IrRh3 (P-6m2) | r2SCAN | phonon-limited in-plane resistivity ρ_ab at 300 K 12.07 uOhm cm | ρ_ph(300 K) along c 8.750 uOhm cm | electron-phonon coupling constant λ 0.576 | electron MFP at 300 K 4.218 nm
PtCaP (P-6m2) | PBEsol | phonon-limited in-plane resistivity ρ_ab at 300 K 16.17 uOhm cm | ρ_ph(300 K) along c 109.7 uOhm cm | electron-phonon coupling constant λ 0.566 | electron MFP at 300 K 5.794 nm
AlTa₂C MAX phase | PBEsol | phonon-limited in-plane resistivity ρ_ab at 300 K 9.595 uOhm cm | ρ_ph(300 K) along c 48.81 uOhm cm | electron-phonon coupling constant λ 0.303 | electron MFP at 300 K 10.80 nm [experiment: resistivity 23 μΩ cm (273 K), resistivity 25.6 μΩ cm (ceramic)]
Co₆MgP₄ (P-6m2) | PBEsol | phonon-limited in-plane resistivity ρ_ab at 300 K 54.39 uOhm cm | ρ_ph(300 K) along c 45.15 uOhm cm | electron-phonon coupling constant λ 0.322 | electron MFP at 300 K 3.726 nm
calcium nickel nitride (P4₂/mmc) | PBEsol | phonon-limited in-plane resistivity ρ_ab at 300 K 2.775 uOhm cm | ρ_ph(300 K) along c 101.1 uOhm cm | electron-phonon coupling constant λ 0.071 | electron MFP at 300 K 33.25 nm
AlAuNb (P-6m2) | PBEsol | phonon-limited in-plane resistivity ρ_ab at 300 K 43.95 uOhm cm | ρ_ph(300 K) along c 71.99 uOhm cm | electron-phonon coupling constant λ 0.436 | electron MFP at 300 K 3.457 nm
Pt5InGe (P4/mmm) | r2SCAN | phonon-limited in-plane resistivity ρ_ab at 300 K 15.82 uOhm cm | ρ_ph(300 K) along c 16.91 uOhm cm | electron-phonon coupling constant λ 0.303 | electron MFP at 300 K 10.79 nm
Ba₃Si₅ (P-62m), keeping the Sr₃Si₅ lattice | r2SCAN (remark: doubtful) | phonon-limited in-plane resistivity ρ_ab at 300 K 116.7 uOhm cm | ρ_ph(300 K) along c 187.2 uOhm cm | electron-phonon coupling constant λ 0.540 | electron MFP at 300 K 3.574 nm